DFT results

## bare monoclinic ZrO2(-111), C atom (bonded to 3 H and N; C-N 1.43 Å; one of 7 alike) of intact adsorbed Sn(NMe2)4, coverage 0.75 per nm²
HSE06 ΔSCF on r2SCAN+rVV10 geometries results
remark: not checked against measurements
XPS chemical shift of C 1s relative to carbon bonded to 3 H and N in gaseous tetrakis(dimethylamino)tin: -0.87 eV

## amorphous SiO₂ with a surface OH density of 4.1 nm⁻², C atom (in C6H16NSi; bonded to 2 H, N and C; one of 2 alike) of the adsorbed product of the step O-H* + SiMe3(NEt2) → O-SiMe2(NEt2)* + CH4, adsorbed at a surface density of 0.69 × 10¹⁴ per cm²
r2SCAN ΔSCF on r2SCAN+rVV10 geometries results
remark: not checked against measurements; one small patch, and a learned potential made the glass; the surface is metastable, as it has a lower form; the product may have lower forms
core-level C 1s binding-energy shift (relative to C bonded to 2 H, N and C in gaseous SiMe3(NEt2)): -0.05 eV

## clean monoclinic HfO₂(1̄11) slab, C atom (in C3H9Si; bonded to 3 H and Si; one of 3 alike) of reacted SiMe3F (split into C3H9Si (on O) and F (on Hf)), adsorbed at a surface density of 0.76 × 10¹⁴ per cm²
HSE06 ΔSCF on r2SCAN+rVV10 geometries results
remark: not checked against measurements; other products may be lower
core-level C 1s binding-energy shift (relative to C bonded to 3 H and Si in gaseous SiMe3F): -0.84 eV